First-principles data

At the GGA-PBEsol level, Mg2LaGdSc4Pt4 (space group C2/m) shows an energy of mixing ΔE_mix (reference states: MgLaSc2Pt2 and MgGdSc2Pt2, both in space group P-3m1) of 3.225 meV per atom, a ν_VRH of 0.353, an aggregate compressional wave velocity VP of 3.633 km/s, a speed of sound (shear waves, polycrystal) of 1.730 km/s and a θD from the mean sound velocity of 211.3 K.